| Compound | Space group | Method | 400–700 nm absorption cross section per volume of a sphere in water in the small-particle limit [μm²/μm³] | 700–1350 nm absorption cross section per volume of a sphere in water in the small-particle limit [μm²/μm³] |
|---|---|---|---|---|
| full-Heusler TiFe₂Sb | - | r2SCAN | 9.5 | 4.5 |
| Mg₆RhCu₅ intermetallic | Cmmm, No. 65 | r2SCAN | 18 | 2.8 |
| RhZn₂ intermetallic | Cmcm, No. 63 | r2SCAN | 18 | 4.6 |
| LiLa2Ge4Si2 | Cmmm | r2SCAN | 16 | 3.6 |